Computed values

Task: estimate the r²SCAN+rVV10 result for NbIrSe4 (Cm).
Answer: electron effective mass m* 0.70 m_0

Task: estimate the r2SCAN result for Ca7H12I2 (P-6).
Answer: electron effective mass m* 3.20 m_0

Task: estimate the r²SCAN+rVV10 result for C12H8Ca2O6 (P21/c).
Answer: electron effective mass m* 6.40 m_0

Q: What does r2SCAN give for PtS2 (Pnma)?
A: The electron effective mass m* is 0.89 m_0.

Q: What does r²SCAN+rVV10 give for GeCl4 (P21/c)?
A: The electron effective mass m* is 1.50 m_0.

Task: estimate the r²SCAN+rVV10 result for Rb2CaYbBi2 (P-4m2).
Answer: electron effective mass m* 0.42 m_0

Q: What does r²SCAN+rVV10 give for Tl2PbPuCl8 (P2/m)?
A: The electron effective mass m* is 40.00 m_0.

Q: What does r2SCAN give for GaPO4 (Cc)?
A: The electron effective mass m* is 0.51 m_0.

Task: estimate the r2SCAN result for KB5O7(OH)2 (P21/c).
Answer: electron effective mass m* 0.59 m_0

Q: What does r²SCAN+rVV10 give for C7H12AgNO3S (C2)?
A: The electron effective mass m* is 2.70 m_0.

Q: What does r²SCAN+rVV10 give for RbNa2As (Pmmn)?
A: The electron effective mass m* is 0.13 m_0.

Task: estimate the r2SCAN result for La2TeF4 (R-3m).
Answer: electron effective mass m* 5.50 m_0